## HfZrTiN3 [P3m1, no. 156], O incorporated on the N sublattice (O(N)) (next to 3 Hf and 3 Ti), 1 in 12
SevenNet-0 (machine-learned potential) results
substitution energy E_sub: -1.28 eV

## tungsten sulfide selenide [P-3m1, no. 164], two-dimensional structure, 3 layers
optB88-vdW results
remark: doubtful
ionization potential: 4.73 eV

## TaNbTe8 [P422, no. 89]
PBE results
bulk modulus K: 33 GPa

## (110) B1 lead sulphide surface, 10.6 Å film
HSE06 results
EA: 4.14 eV
expt.: PbS (Fm-3m): electron affinity 4.6 eV (300 K)

## HfPt2S6 [P-31m, no. 162], two-dimensional structure, 2 layers
rVV10 results
ionization potential: 6.16 eV

## (11-20) Ga2NAs surface [R3m, no. 160], 7.2 Å film
PBE results
EA: 4.34 eV

## TiWRh2 [P4/mmm], (110) surface, 5.9 Å film
PBE results
DOS near EF (about ±0.2 eV): 0.999 states/eV per atom

## t-zirconium oxide
LAK results
calculated band gap Eg: 4.73 eV
expt.: band gap 5.8 eV (tetragonal)

## 1T-rhodium ditelluride
PBEsol results
formation energy: -0.42 eV atom⁻¹

## In3GaSe3S [P3m1, no. 156]
LDA results
calculated largest Eg near the Fermi energy: 0.297 eV
calculated HOMO-LUMO energy gap ΔEHL: 0.297 eV

## (11-20) tungsten monophosphide surface [P-6m2, no. 187], 11.3 Å film
PBEsol results
surface energy γ: 2.63 J/m^2

## SnHf2SiO8 [Immm], neutral Sn-on-Hf antisite, 36-atom cell
PBEsol results
average outward displacement of the defect's nearest neighbors: 0.007 Å
maximum host-atom displacement: 0.029 Å

## Cs2Se3 [Cmc21, no. 36]
revPBE results
calculated band gap Eg: 0.84 eV

## (010) In2AlP2As surface [Cm, no. 8], 4.1 Å film
PBE+D3 results
remark: doubtful: it includes the strain energy of another functional's geometry
surface energy γ: 0.70 J/m^2

## Al4Se3S [P3m1, no. 156]
PBE+D3(BJ) results
length of lattice vector a: 3.686 Å
lattice parameter c: 16.15 Å

## Li5Al4 [P-3m1, no. 164], Zn incorporated on the Al sublattice (Zn(Al)) (next to 4 Al and 10 Li), 1 in 16
PBE results
remark: doubtful: it includes the strain energy of another functional's geometry
substitution energy E_sub: -0.06 eV

## Fe2PtNi3 [P4/mmm, no. 123]
WC results
magnetization M: 1.25 μB per atom

## HfPdBi [I4mm, no. 107], neutral Bi on the Pd site (Bi(Pd)), 27-atom cell, from the pure elements
PBEsol results
remark: doubtful: it includes the strain energy of another functional's geometry
formation energy E_f: 2.04 eV

## NaLi3S2 [Fd-3m, no. 227], neutral O interstitial defect (O(i)), 24-atom cell
r²SCAN results
net μ_spin per cell: 2 μB
maximum atom-resolved spin moment: 0.378 μB

## Sn2WCrS8 [Pmm2, no. 25]
rev-vdW-DF2 results
DOS near EF (about ±0.4 eV): 0.403 states/eV per atom

## 2H-AuAlO2 [P63/mmc], (11-20) surface, 7.3 Å film
HSE06@PBE results
EA: 3.65 eV

## Bi2Te2S, two-dimensional structure
PBEsol results
calculated band gap Eg: 0.90 eV

## HfZrSi2, (100) film, about 11 Å thick (on the ordered crystal's own axes)
PBE results
length of lattice vector a: 3.799 Å
unit-cell edge length b: 6.957 Å
mean nearest-neighbour (NN) spacing: 2.618 Å
out-of-plane distance between the outermost atoms: 9.081 Å

## SnGe2SSe2 [P3m1, no. 156]
PBEsol results
length of lattice vector a: 3.949 Å
lattice parameter c: 9.977 Å

## Nb4C2PS [P-6m2, no. 187], neutral S on the P site (S(P)), under +2.4% of biaxial strain in the (0001) plane, 32-atom cell, from the pure elements
PBE results
formation energy E_f: -0.13 eV

## MgFeClI3, two-dimensional structure
PBEsol results
magnetization M: 0.67 μB per atom

## Na4IrO4 [I4/m, no. 87]
PBE results
magnetization M: 0.33 μB per atom

## ZrPtS2Te2 [Pm, no. 6]
PBE results
DOS near EF (about ±0.4 eV): 0.237 states/eV per atom

## (110) rock-salt strontium monotelluride surface, 7.0 Å film
PBEsol results
mean nearest-neighbour (NN) spacing: 3.256 Å
film thickness (nucleus to nucleus): 4.744 Å
shortest interatomic distance: 3.205 Å

## FeB-type titanium monosilicide [Pnma, no. 62], Hf incorporated on the Ti sublattice (Hf(Ti)), 25% Hf
SCAN results
DOS near EF (about ±0.4 eV): 0.340 states/eV per atom

## Cd5HgS6 [P3m1, no. 156], neutral Hg on the Cd site (Hg(Cd)) (site 3 of 5), 36-atom cell
HSE06@PBE results
calculated largest Eg near the Fermi energy: 1.469 eV
calculated HOMO-LUMO energy gap ΔEHL: 1.469 eV

## In2GaAs2Sb [Imm2, no. 44]
PBEsol results
volume per atom: 28.3 Å^3/atom